Within r2SCAN, Hf₂InN in R3̄m, #166 (remark: metallic, and in good metals electrons carry most of the heat) is found to have an electronic thermal conductivity by Wiedemann Franz at 300 K of 31 W/(m K), a bulk over shear modulus of 1.78, a longitudinal sound speed of 4.70 km/s, a transverse sound speed of 2.66 km/s, a mean sound speed of 2.96 km/s, a Debye temperature of 345 K and a minimum lattice thermal conductivity of 0.85 W/(m K).